Calculated properties

DD-PBE0 on HSE06 geometries run on m-HfO₂, In–Y complex (In_Hf–Y_Hf), charge -1, spin 1/2, about C1 symmetry, nucleus: In with 7 O at 2.08 to 2.50 Å, part of the defect, 2.5 Å from the atom with the most spin (remark: this charge is never the stable one; the isotropic part lacks core polarization) finished: isotropic ¹¹⁵In hyperfine coupling a = -115 MHz, axial ¹¹⁵In hyperfine coupling b (A∥ = a + 2b) = 2.01 MHz
r²SCAN on HSE06 geometries run on bixbyite In₂O₃ [Ia-3], Rh atom occupying an In lattice site (Rh_In), charge +2, spin 1, on the In site with 6 O at a mean 2.18 Å, about Ci symmetry, nucleus: In with 6 O at 2.12 to 2.28 Å, 3.35 Å from the atom with the most spin, mean of 2 alike (remark: the isotropic part lacks core polarization) finished: isotropic ¹¹⁵In hyperfine coupling a = -10.7 MHz, axial ¹¹⁵In hyperfine coupling b (A∥ = a + 2b) = 0.31 MHz
PBEsol on HSE06 geometries run on InGaZnO₄ [P2/m], Zn–vacancy complex (Zn_Ga–Va_O), Ga and Zn ordered in rows, charge 0, spin 1/2, on the O site with 2 Ga and 2 Zn at a mean 1.99 Å, about Cs symmetry, nucleus: In with 6 O at 2.16 to 2.21 Å, 4.86 Å from the atom with the most spin, mean of 2 alike (remark: this charge is never the stable one; the isotropic part lacks core polarization) finished: isotropic ¹¹⁵In hyperfine coupling a = 90.5 MHz, axial ¹¹⁵In hyperfine coupling b (A∥ = a + 2b) = 0.74 MHz
r²SCAN on HSE06 geometries run on wurtzite GaN, Be–In complex (Be_Ga–In_Ga), charge 0, spin 1/2, about C1 symmetry, nucleus: In with 4 N at 2.10 to 2.12 Å, part of the defect, 3.82 Å from the atom with the most spin (remark: the isotropic part lacks core polarization) finished: isotropic ¹¹⁵In hyperfine coupling a = -5.65 MHz, axial ¹¹⁵In hyperfine coupling b (A∥ = a + 2b) = 0.35 MHz
HSE06 run on zinc-blende InP, O–S complex (O_P–S_P), charge +1, spin 1/2, about Cs symmetry, nucleus: In with 1 O at 2.31 Å and 3 P at 2.56 to 2.58 Å, 3.73 Å from the atom with the most spin (remark: this charge is never the stable one; the isotropic part lacks core polarization) finished: isotropic ¹¹⁵In hyperfine coupling a = 405 MHz, axial ¹¹⁵In hyperfine coupling b (A∥ = a + 2b) = 22.8 MHz